{"formula": "amorphous HfO2 on an amorphous SiO2 substrate (structural model 2)", "case": "O atom (bonded to 1 Si at 1.65 Å and 2 Hf at 2.20 to 2.22 Å; 0.4 Å into the amorphous SiO2 from the interface) in a stack", "xc": "hybrid DFT (HSE06)", "remark": "one small model of the interface", "oxygen partial atomic charge (IAO scheme, ground state) [e]": -0.87}
{"formula": "amorphous SiO2 capped with amorphous Y2O3", "case": "O atom (bonded to 4 Y at 2.21 to 2.25 Å; 1.3 Å into the amorphous Y2O3 from the interface) in a stack", "xc": "hybrid DFT (HSE06)", "remark": "one small model of the interface", "oxygen partial atomic charge (IAO scheme, ground state) [e]": -0.76}
{"formula": "SiO2 on (001) silicon (model 3)", "case": "added O atom (bonded to 1 H at 0.97 Å and 1 Si at 1.64 Å with an angle of 119°; 0.1 Å into the amorphous SiO2 from the interface) at a Si dangling bond (backed by three Si, a centre of the Pb family) with added OH (charge 0; 0.3 Å into the Si from the interface) in a stack", "xc": "hybrid DFT (HSE06)", "remark": "one small model of the interface; includes a wider rearrangement of the stack; atoms move off their sites", "oxygen partial atomic charge (IAO scheme, ground state) [e]": -0.84}
{"formula": "ZrO2/SiO2/(001) Si heterostructure", "case": "O atom (bonded to 1 Si at 1.59 Å and 1 Zr at 2.01 Å with an angle of 160°; 0.1 Å into the amorphous ZrO2 from the SiO2/ZrO2 interface nearest the channel's lower face) in a stack", "xc": "hybrid DFT (HSE06)", "remark": "one small model of the interface", "oxygen partial atomic charge (IAO scheme, ground state) [e]": -0.88}
{"formula": "La-doped HfO2/SiO2 on Si(001)", "case": "O atom (bonded to 3 Hf at 2.02 to 2.66 Å; 5.3 Å into the amorphous HfO2 from the SiO2/HfO2 interface nearest the channel's upper face) in a stack", "xc": "hybrid DFT (HSE06)", "remark": "one small model of the interface", "oxygen partial atomic charge (IAO scheme, ground state) [e]": -0.81}
{"formula": "amorphous SiO2 capped with amorphous Hf0.5Zr0.5O2", "case": "O atom (bonded to 2 Si at 1.63 Å with an angle of 130°; 0.1 Å into the amorphous Hf0.5Zr0.5O2 from the interface) in a stack", "xc": "hybrid DFT (HSE06)", "remark": "one small model of the interface", "oxygen partial atomic charge (IAO scheme, ground state) [e]": -0.94}
{"formula": "HfO2/Si(001) interface", "case": "O atom (bonded to 1 Si at 1.66 Å and 2 Hf at 2.17 to 2.48 Å; 1.0 Å into the amorphous HfO2 from the interface) in a stack", "xc": "hybrid DFT (HSE06)", "remark": "one small model of the interface", "oxygen partial atomic charge (IAO scheme, ground state) [e]": -0.88}
{"formula": "amorphous Al2O3 on the (001) surface of SnO", "case": "O atom (bonded to 4 Al at 1.81 to 2.03 Å; 3.6 Å into the amorphous Al2O3 from the interface) in a stack", "xc": "HSE06 on HSE06+D3(BJ) geometries", "remark": "one small model of the interface", "oxygen partial atomic charge (IAO scheme, ground state) [e]": -0.86}
{"formula": "Al2O3 on the cation-terminated In0.5Ga0.5As(001) surface", "case": "O atom (bonded to 2 Al at 1.73 to 1.82 Å with an angle of 134°; 2.7 Å into the amorphous Al2O3 from the interface) in a stack", "xc": "hybrid DFT (HSE06)", "remark": "one small model of the interface; the alloy is an ordered stand-in", "oxygen partial atomic charge (IAO scheme, ground state) [e]": -0.93}
{"formula": "amorphous HfO2 on amorphous Al2O3", "case": "O atom (bonded to 3 Al at 1.73 to 1.89 Å; 1.8 Å from the defect's centre; 3.1 Å into the amorphous Al2O3 from the interface) at an O vacancy (charge +2; 1.9 Å into the amorphous Al2O3 from the interface) in a stack", "xc": "hybrid DFT (HSE06)", "remark": "one small model of the interface; includes a wider rearrangement of the stack", "oxygen partial atomic charge (IAO scheme, ground state) [e]": -0.89}
{"formula": "Al2O3/Si(001) interface", "case": "O atom (bonded to 3 Al at 1.76 to 1.85 Å; 6.7 Å into the amorphous Al2O3 from the interface) in a stack", "xc": "hybrid DFT (HSE06)", "remark": "one small model of the interface", "oxygen partial atomic charge (IAO scheme, ground state) [e]": -0.90}
{"formula": "amorphous Al2O3 on amorphous In3GaZn2O8", "case": "O atom (bonded to 3 Al at 1.79 to 1.82 Å; 2.4 Å from the defect's centre; 5.0 Å into the amorphous Al2O3 from the interface) at an O vacancy (charge +2; 4.2 Å into the amorphous Al2O3 from the interface) in a stack", "xc": "hybrid DFT (HSE06)", "remark": "one small model of the interface; includes a wider rearrangement of the stack", "oxygen partial atomic charge (IAO scheme, ground state) [e]": -0.89}
{"formula": "amorphous InGaZnO4 capped with amorphous SiO2", "case": "O atom (bonded to 2 Si at 1.62 Å with an angle of 123°; 5.8 Å into the amorphous SiO2 from the interface) in a stack", "xc": "hybrid DFT (HSE06)", "remark": "one small model of the interface", "oxygen partial atomic charge (IAO scheme, ground state) [e]": -0.93}
{"formula": "4H-SiC slab with SiO2-covered polar surfaces", "case": "O atom (bonded to 2 Si at 1.62 to 1.63 Å with an angle of 147°; 3.2 Å from the defect's centre; 3.8 Å into the amorphous SiO2 from the interface at the Si face (0001) of 4H-SiC) at a Si dangling bond (backed by three O) (charge 0; spin moment 1 μB; 4.6 Å into the amorphous SiO2 from the interface at the Si face (0001) of 4H-SiC) in a stack", "xc": "hybrid DFT (HSE06)", "remark": "one small model of the interface", "oxygen partial atomic charge (IAO scheme, ground state) [e]": -0.92}
{"formula": "m-ZrO2(001) on a-SiO2", "case": "O atom (bonded to 3 Zr at 2.04 to 2.15 Å; 1.8 Å into the monoclinic ZrO2 from the interface) in a stack", "xc": "hybrid DFT (HSE06)", "remark": "one small model of the interface", "oxygen partial atomic charge (IAO scheme, ground state) [e]": -0.78}
{"formula": "amorphous Si3N4 capped with amorphous Al2O3", "case": "O atom (bonded to 3 Al at 1.77 to 1.93 Å; 1.1 Å into the amorphous Al2O3 from the interface) in a stack", "xc": "hybrid DFT (HSE06)", "remark": "one small model of the interface", "oxygen partial atomic charge (IAO scheme, ground state) [e]": -0.89}